bixbyite In2O3 exposing an adsorbate-free (111) plane, surface O atom (bonded to 3 In, and to Si of the adsorbate; 0.2 Å above the adsorbate-free surface's top heavy atom) beside reacted SiMe3Cl (split into C3H9Si (on O) and Cl (on In)), θ = 0.56 nm⁻² / r2SCAN+rVV10 (remark: other products may be lower) / minimum bond distance r_min(O–In): 2.32 Å / O-In bond length (max): 2.33 Å / length of the O-Si bond to the adsorbed species: 1.70 Å